Q: What does r2SCAN with HSE06 band edges give for La on Ba's site in Ba4RhSbO8 (Cmmm) (site 4i at 0 0.35 0, in the growth that favours it most) (remark: further charges may be stable)?
A: The ΔEf(q = +1) with the Fermi energy at the VBM is -0.10 eV.

Task: estimate the r2SCAN+rVV10 with HSE06 band edges result for a chromium substitutional on antimony (Cr_Sb) in SrSb2F12 (P-1, #2) (at the allowed chemical potentials that minimize its formation energy).
Answer: ΔEf(q = 0) with the Fermi energy at the VBM 0.23 eV